With rev-vdW-DF2, we obtain for the band of the O-H stretch of weakly hydrogen-bonded OH bonded to Si (the lower in wavenumber of 2 such; 4 modes per cell) at the reacting site after the step O-MoOCl3* + NH3 → O-MoOCl2(NH2)* + HCl (earlier: MoOCl4 binds at O-H and loses Cl as HCl) on α-cristobalite SiO2(101) slab bearing 4.9 single silanols (≡Si-OH) per square nanometer of surface (slab model with a cell area of 1.6 nm²) (remark: such values missed their lab check in r2SCAN+rVV10; the product may have lower forms) an intensity-weighted average harmonic wavenumber of 3551 1/cm. Calculations on an O atom (bonded to 4 In at 2.07 to 2.39 Å) in amorphous In-Ga oxide (In:Ga = 2:1) (defect-free, quenched sample 8) with r2SCAN meta-GGA (remark: such values missed their lab check; a learned potential made the glass) yield a ¹⁷O quadrupole coupling C_Q (eQV_zz/h) of 1.00 MHz and an electric field gradient asymmetry parameter of 0.58. Calculations on a Si vacancy with 3 N in place of 3 C beside it near the interface of nitrided SiO2 on the polar faces of 4H-SiC (interface 1, nitrided SiO2 against the Si face ((0001)) of 4H-SiC, 3.2 Å into the 4H-SiC) with TASK (remark: one site in one model; shallow levels aren't counted) yield a stable charge state at the VBM of 4H-SiC of 1 e and a q at EF = E_CBM (4H-SiC) of -1 e. With PBEsol on r2SCAN+rVV10 geometries, we obtain for a (100) superlattice of anatase TiO2 and GeO2 (3 and 1 cation planes in turn, stress-free, space group Pmma, the ideal anatase cell's axes) (remark: this method missed its lab check) a high-frequency dielectric constant along a of 6.09, a high-frequency dielectric constant along b of 6.11 and a clamped-ion dielectric constant in the c direction of 5.77. Calculations on the reaction Rh(acac)3(g) + 9 N2H4(g) → Rh(s) + 6 CO(g) + 21/2 H2(g) + 9 N2(g) + 9 CH4(g) (acac: acetylacetonate) with ωB97M(2) with measured sublimation enthalpies (remark: the same calculation in ωB97M-V missed its lab check) yield a ΔH_298K for the reaction of -11.15 eV. Calculations on gaseous LaCl3(thf) (name: trichloro(tetrahydrofuran)lanthanum) with G0W0@ωB97X-D3(BJ)//ωB97X-D3(BJ) (remark: not checked against measurements) yield an EB of occupied level 1 (numbered from the HOMO, degenerate levels grouped) of 10.8 eV, an EB of occupied level 2 (numbered from the HOMO, degenerate levels grouped) of 11.1 eV, an EB of occupied level 3 (numbered from the HOMO, degenerate levels grouped) of 11.5 eV, an EB of occupied level 4 (numbered from the HOMO, degenerate levels grouped) of 11.7 eV, an EB of occupied level 5 (numbered from the HOMO, degenerate levels grouped) of 12.1 eV and an EB of occupied level 6 (numbered from the HOMO, degenerate levels grouped) of 13.4 eV. Calculations on a C atom (bonded to 3 H and Si; one of 2 alike) of intact adsorbed SiMe2(NMe2)2 on clean Al(111) surface (at a coverage of 0.91/nm²) with r2SCAN on r2SCAN+rVV10 geometries (remark: the hole is probably overscreened in this small cell) yield a final-state Bader charge of C, including the core-hole charge of -1.47 e and an adsorbate's uptake of Bader electrons in response to core ionisation (overstates the charge transfer) of 0.38. With transition-state theory on rev-vdW-DF2//r2SCAN+rVV10, we obtain for the reaction MgCp2 → Mg(C5H5)* + C5H5* (dissociative adsorption) on m-HfO2(-111) surface, adsorbate-free (computational cell spanning 1.31 nm^2) (remark: r2SCAN+rVV10 missed its lab check on barriers; a lower path may exist) a log10 of the rate constant (s⁻¹) for reaction from the adsorbed state at 100 °C of 8.5, a log10 of the rate constant (s⁻¹) for reaction from the adsorbed state at 200 °C of 9.4, a log10 of the rate constant (s⁻¹) for reaction from the adsorbed state at 300 °C of 9.9 and a log10 of the rate constant (s⁻¹) for reaction from the adsorbed state at 400 °C of 10.3. With rev-vdW-DF2, we obtain for the reaction Ir(MeCp)(cod)* → Ir(cod)* + (MeCp)* on Ir(111) precovered with 1.2 (MeCp) per nm² (1.61 nm² cell, cod: 1,5-cyclooctadiene) (remark: this method missed its lab check on clean surfaces' barriers; the path may rise further; any barrier to entering the layer is left out; only an estimate, as no saddle converged) a transition-state energy referenced to the vapor-phase reactant of 0.19 eV. With harmonic transition-state theory on RPBE//rev-vdW-DF2, we obtain for the reaction AlH(CH3)2* → AlH(CH3)* + CH3* on Al/Co-terminated CoAl(110) precovered with 6.6 CO per nm² (0.91 nm² cell) (remark: the layer rearranges into a higher form than its reference, and a lower one may exist) a log10 k_fwd (s⁻¹) at 200 °C of 3.7, a log10 k_fwd (s⁻¹) at 300 °C of 5.1, a log10 k_fwd (s⁻¹) at 400 °C of 6.1, a log10 of the site-normalized backward rate constant in s⁻¹ at unit coverages, 300 °C of 3.6 and a common logarithm of the reaction probability per surface collision from the gas phase at 300 °C, layer blocking not included of -7.3. Calculations on an O atom (bonded to 1 In, 1 Ga and 1 Zn; 3.76 Å from the defect) at interstitial H (charge +1; as a hydroxyl; nearest metals Ga at 2.3 Å, In at 2.8 Å, Ga at 3.0 Å, Zn at 3.1 Å and Ga at 3.2 Å) in amorphous phase of In-Ga-Zn-O with 1:4:1 cation stoichiometry with r2SCAN meta-GGA (remark: not checked against measurements; a learned potential made the glass; includes a lasting rearrangement of the glass; without the cell's charged background, about 0.2 eV higher per unit of positive charge; with the core hole its sign may differ) yield a ΔEB(O 1s, initial state) with respect to the pristine-film O average of -0.56 eV and an initial-state chemical shift of the O 1s XPS binding energy from the same atom's defect-free value of 0.01 eV. With HSE06 hybrid DFT, we obtain for F on O's site next to Zr on Al's site in alpha-Al2O3 (space group R-3c) (charge -1, spin 1/2, about C1 symmetry, nucleus: Al with 5 O at 1.89 to 2.05 Å, 3.06 Å from the atom with the most spin) an aluminum-27 nuclear quadrupole coupling eQV_zz/h of -10.4 MHz, an asymmetry parameter η of 0.24, a N↑ − N↓ in the atom's Voronoi cell of 0.015 electrons, a s contribution to the site's PAW-sphere spin magnetisation of -0.004 electrons, a p-orbital spin population in the atom's PAW sphere of -0.001 electrons and a Nd↑ − Nd↓ in the atom's PAW sphere of 0.001 electrons. Calculations on the O–vacancy complex (O_As–V_Al) in zinc-blende aluminium arsenide (charge -2, C3v symmetry, local vibrational mode: the highest of 4, 2-fold degenerate) with HSE06 at r2SCAN's lattice yield a harmonic wavenumber for a supercell of 64 lattice sites with single-k-point sampling of 465 1/cm. Calculations on interstitial Be in diamond cubic Si (space group Fd-3m) (charge +1, spin 1/2, about D3d symmetry, nucleus: Si with 4 Si at 2.35 to 2.36 Å, 5.92 Å from the atom with the most spin, mean of 2 alike) with HSE06 hybrid DFT (remark: rough, as it's sensitive to the k-mesh; the isotropic part lacks core polarization) yield a smallest-magnitude principal value of the ²⁹Si hyperfine tensor of -5.12 MHz, a median-magnitude eigenvalue of A(²⁹Si) of -5.12 MHz and a ²⁹Si HF tensor principal value Aii (largest in magnitude) of -7.02 MHz. Calculations on interstitial Ge in amorphous Zr41Si11N48 (optimized from starting points in the largest free-volume pockets, avg. over sites) with r2SCAN meta-GGA (remark: a learned potential made the glass) yield a QB(Ge) at the TS of the lowest-Ea hop of -0.86 e, an atomic volume of Ge from Bader analysis, saddle point of the easiest hop of 25.4 Å^3, a magnetic moment of Ge at the saddle point of the jump with the lowest migration barrier of 0 μB and a closest-atom distance from Ge at the transition state of the lowest-barrier diffusion hop of 2.39 Å. With PBEsol at r2SCAN's lattice, we obtain for the P–O complex (P_Ge–O_i) in zinc-blende Si0.5Ge0.5 (an ordered alloy, charge +1, Cs symmetry, local vibrational mode: the highest of 7, mainly a stretch of Si-O) a harmonic wavenumber for a supercell of 64 lattice sites with single-k-point sampling of 983 1/cm. Calculations on an In atom (bonded to 6 O; 3.63 Å from the defect) at interstitial H (charge -1; as a hydroxyl; nearest metals Ga at 2.7 Å, Zn at 2.7 Å, In at 2.8 Å, In at 3.0 Å and In at 3.2 Å) in amorphous phase of In-Ga-Zn-O with 10:1:1 cation stoichiometry with HSE06 on r2SCAN geometries (remark: such values missed their lab check, which had only other elements; a learned potential made the glass; it may ionize in a larger cell; metals trap two of the electrons, and in HSE06 such forms are almost never as stable as charge +1; includes a lasting rearrangement of the glass; the sign means little, as η is near 1) yield a ¹¹⁵In C_Q of 139 MHz. Calculations on an O atom (neighbours In at 2.03 Å (which has 4 O), In at 2.11 Å (5 O), In at 2.13 Å (6 O); 3.08 Å from the defect) at an O vacancy (charge +2; the missing O was bonded to 2 In and 1 Ga; nearest metals Ga at 2.0 Å, In at 2.5 Å, In at 3.0 Å, In at 3.2 Å and Ga at 3.4 Å) in a-In-Ga-O (cation ratio In:Ga = 3:1) with r2SCAN with a full core hole (remark: such values missed their lab check; a learned potential made the glass; includes a lasting rearrangement of the glass) yield an oxygen K-edge absorption threshold shift ΔE relative to the same atom in the absence of the defect of -0.77 eV and an O K-edge XAS spectral centroid relative to that of the same atom in the absence of the defect of 0.06 eV. Calculations on H3PO4 attack on a Ge(OH)3-OSiH3 cluster representing oxidized SiGe with Ge–O bond rupture in aqueous medium (6 additional explicit waters, etchant concentration 1 mol/L, associative mechanism, alternative to the lowest-energy path located) with ωB97M-V/C-PCM//B3LYP-D4 (remark: this method missed its lab check) yield an overall free-energy barrier ΔG‡ (25 °C, largest climb from the reactants or any earlier minimum) of 63.1 kJ/mol. Calculations on a Si atom (bonded to 4 N at 1.66 to 1.84 Å; 2.9 Å from the defect's centre; 4.5 Å into the amorphous Si3N4 from the other interface) at a Si dangling bond (backed by three N) with Sb in place of the Si (charge 0; 6.6 Å into the amorphous Si3N4 from the interface) in a stack of SiO2-on-Si3N4 structure with r2SCAN ΔSCF on HSE06 geometries (remark: atoms' shifts narrowly missed their lab check; one small model of the interface; the frozen core made Si's shifts 12% too large in test molecules) yield a ΔBE(Si 2p) vs. the interior mean of defect-free amorphous Si3N4 of -0.23 eV. Calculations on a Zn atom (with a share of the trapped electrons; neighbours O at 1.79, 1.83 and 2.50 Å; nearest metal Zn at 2.81 Å; 2.21 Å from the defect) at an O vacancy (charge 0; the missing O was bonded to 1 Ga and 2 Zn; nearest metals Ga at 1.5 Å, Zn at 1.5 Å, Zn at 2.2 Å, Zn at 3.2 Å and Zn at 3.6 Å) in a-Ga-Zn-O (cation ratio Ga:Zn = 1:5) with LAK ΔSCF on r2SCAN geometries (remark: not checked against measurements; a learned potential made the glass) yield a Zn 2p BE shift vs. mean Zn BE of the defect-free film of 0.66 eV. With DFT (PBEsol), we obtain for Sb_6 cluster on the clean TiC(100) surface (most stable structure located, not reacted with the substrate) (remark: the same calculation in r2SCAN+rVV10 missed its lab check; a larger cell may hold a lower, longer shape) a cluster binding energy per atom vs. separated adatoms on the surface (positive = bound) of 0.52 eV, a dissociation energy for loss of one atom as an isolated adatom of 0.49 eV, a cluster binding energy per atom with respect to atoms in vacuum (> 0 if bound) of 3.56 eV, an energy required to break up into separate 4- and 2-atom clusters on the surface of -0.17 eV and an energy required to break up into separate 3- and 3-atom clusters on the surface of 0.13 eV. With r2SCAN meta-GGA, we obtain for Sn on Ta's site in TaB2 (space group P6/mmm) a q_Bader(Sn) of 1.24 e, a μ(Sn) of 0 μB, a relaxation volume of 6.8 Å^3, a closest Sn-B contact of 2.47 Å and a closest Sn-Ta contact of 3.11 Å. With r2SCAN meta-GGA, we obtain for an In atom (bonded to 6 O; 2.57 Å from the defect) at interstitial H (charge +1; as a hydroxyl; nearest metals Zn at 2.3 Å, Zn at 2.3 Å, In at 2.5 Å, In at 2.6 Å and In at 2.7 Å) in a-In-Zn-O (cation ratio In:Zn = 5:1) (remark: not checked against measurements; a learned potential made the glass; without the cell's charged background, about 0.2 eV higher per unit of positive charge; with the core hole its sign may differ) a ΔEB(In 1s, initial state) with respect to the pristine-film In average of -0.25 eV and an initial-state chemical shift of the In 1s XPS binding energy from the same atom's defect-free value of 0.35 eV. Calculations on the reaction Ru(Me-amd)2(CO)2* → Ru(CH3NC(CH3)NCH2)(Me-amd)(CO)2* + H* on Ru(10-15) precovered with 5.9 CO per nm² (1.69 nm² cell, Me-amd: N,N'-dimethylacetamidinate) with harmonic transition-state theory on optB88-vdW//rev-vdW-DF2 (remark: the same calculation in rev-vdW-DF2 missed its lab check on clean surfaces' barriers; any barrier to entering the layer is left out; may be too fast, as any rise to the separated fragments isn't counted) yield a common logarithm of the reaction probability per surface collision from the gas phase at 300 °C, layer blocking not included of 0.0. Calculations on the reaction Al-O + H2 → Al-H + H-O of one molecule with one Al-O bond in non-crystalline LaAlO3 (for one 1.76 Å Al–O bond chosen for a low-energy transition state, attacked Al bonded to 4 O, leaving O bonded to 1 Al and 3 La at 84°, 123° and 131° to that bond) with PBE0-D3(BJ) on r2SCAN+rVV10 geometries (remark: a learned potential made the glass; the attacked bond doesn't fully break) yield a calculated Γ-point electronic gap of the cell in the reaction's final state of 5.74 eV. With HSE06 on r2SCAN geometries, we obtain for interstitial Co in amorphous HfAl2O5 (ground-state site in each structural model, averaged over models) (remark: not checked against measurements; a learned potential made the glass) a (3+/2+) triple donor level above the valence band of 1.25 eV, a (2+/+) double donor level above the valence band of 3.91 eV, a (+/0) donor level above the valence band of 4.79 eV and a (0/-) acceptor level above the valence band of 4.89 eV. With r2SCAN meta-GGA, we obtain for Mg migration by the interstitial mechanism in VN (space group P-6m2) a m_Mg, lowest-energy state of 0 μB, a ΔV_rel (ground state) of 15.7 Å^3, a shortest Mg–N interatomic distance in the most stable configuration of 1.78 Å and a shortest Mg–V interatomic distance in the most stable configuration of 2.21 Å. Calculations on a Pd interstitial in ordered Ga0.25Al0.75P (space group P-43m) (chemically ordered alloy) with G0W0 from r2SCAN + r2SCAN relaxation energies (remark: a lower state may be missing; less sure for a partly filled d or f shell; a charge may not be stable; not converged with the cell's size; not checked against measurements) yield a (+/0) donor level above the valence band of 0.07 eV. Calculations on the As–O complex (As_Ga–O_As) in zinc-blende gallium monoarsenide (space group F-43m) (charge 0, spin 1/2, about C3v symmetry, nucleus: Ga with 4 As at 2.45 to 2.46 Å, 11.96 Å from the atom with the most spin, mean of 3 alike) with PBEsol on HSE06 geometries (remark: this charge is never the stable one; the cell is far too small for this state) yield a N↑ − N↓ in the atom's Voronoi cell of 0.007 electrons. Calculations on Pt on Zr's site in amorphous Ru50Zr50 (mean over sites) with RPBE on r2SCAN geometries (remark: the same calculation in r2SCAN missed its lab check; a learned potential made the glass; some hops end in hardly any well; only 1 site gave a value; sites were chosen for an easy hop of the host's atom) yield an activation energy of the vacancy hop relative to that of Zr itself (difference in barriers minus vacancy binding) of 0.04 eV. With DFT-LDA, we obtain for a bilayer of H-WSeTe (Se-W-Te from the bottom) sliding from AbA BaB to AbA CbC stacking (sites lettered from the bottom, anions in capitals) (remark: not checked against measurements; the LDA lacks long-range dispersion) an interlayer binding energy Eb (AbA BaB stacking) of 15.00 meV/Å^2.